Crystal  Symmetry  Case  Method  Remark  Result
gaseous Ir(PF3)2  -  name: bis(trifluorophosphine)iridium  ωB97M-V//ωB97X-D3(BJ)  not checked against measurements  vertical ionisation energy (VIE) 8.17 eV; adiabatic ionisation energy 7.51 eV; VEA 1.93 eV; EA (adiabatic) 2.67 eV; VDE (anion) 3.16 eV
layered hexagonal ZnO with Sc donors on 4.17% of the cation sublattice and compensating metal-site vacancies on 2.08% of it, flat layers imposed  -  zero stress, one Zn45Sc2O48 special quasirandom structure (SQS)  r2SCAN+rVV10  not checked against measurements  energy difference from the wurtzite phase, E − E_wurtzite 77.5 meV per formula unit
TiO2:Al,H (rutile, 1 Al_Ti + 1 H_i in 8 f.u.)  -  (110) film, biaxial strain ε = +2%, minimum-energy configuration among those sampled, P1  HSE06 on r2SCAN+rVV10 geometries  not checked against measurements  calculated band gap 3.73 eV
wurtzite Al0.75Sc0.25N:Si with 12.5% cation-site substitution and 4.17% of cation sites vacant for charge compensation  -  zero stress, one Al28Sc12Si6N48 special quasirandom structure (SQS)  DFT-r2SCAN  -  c-axis longitudinal speed of sound under open-circuit conditions 9.34 km/s
Ni5Ga3  Cmmm  a < b setting  TASK  not checked against measurements  Sharvin conductance per unit area through the (001) plane 0.592 ×10¹⁵ S/m²; Sharvin conductance per unit area through the (100) plane 0.649 ×10¹⁵ S/m²; Sharvin conductance per unit area through the (010) plane 0.494 ×10¹⁵ S/m²; Sharvin conductance per unit area through the (110) plane 0.577 ×10¹⁵ S/m²; Sharvin conductance per unit area through the (101) plane 0.597 ×10¹⁵ S/m²; Sharvin conductance per unit area through the (011) plane 0.584 ×10¹⁵ S/m²
orthorhombic antipolar Hf0.5Zr0.5O2 (space group No. 61, Pbca) containing gallium on 6.25% of its cation sites and charge-balancing oxygen vacancies on 1.56% of its O sites  -  epitaxially strained to the (001) plane of the polar phase at +3% biaxial strain, in its own lowest-energy orientation, single Hf15Zr15Ga2O63 SQS  DFT-r2SCAN  not checked against measurements  energy difference ΔE w.r.t. the monoclinic (m) film 110.6 meV per formula unit
2H-AlN  -  point defect Se_{N}, -1 charge state, 1 × 10²⁰ defects per cm³, at 300 K within the relaxation time approximation, excluding scattering by free carriers  r2SCAN + T-matrix and Boltzmann transport  this method missed its lab check on dopants that give free carriers; the defect's scattering is probably a little low  ν at 50% cumulative κL 2.8 THz; mean free path below which phonons carry 50% of the heat 610 nm
alpha-quartz SiO2  -  point defect Mg_{i}, in the energetically most favorable arrangement on its migration route  DFT-PBEsol  not checked against measurements  lowest principal value of the elastic dipole tensor for q = +2, EF = E_VBM (positive = expansive) -2.6 eV; intermediate principal value of the force dipole tensor (elastic dipole, positive for dilation of the crystal) in the +2 charge state, EF at the valence band top -1.0 eV; elastic dipole tensor, max. principal value (q = +2, EF at VBM, > 0 for expansion) 3.7 eV